## Au₃Mg₂Ba (Cmcm)
r2SCAN results
principal EFG component Vzz at the Ba site: 4.61 ×10²¹ V/m²
Ba quadrupolar asymmetry parameter ηQ: 0.50
absolute value of the nuclear quadrupole coupling constant of barium: 26.3 MHz
highest ν_NQR(Ba): 13.7 MHz
principal EFG component Vzz at the Mg site: -0.80 ×10²¹ V/m²
Mg quadrupolar asymmetry parameter ηQ: 0.27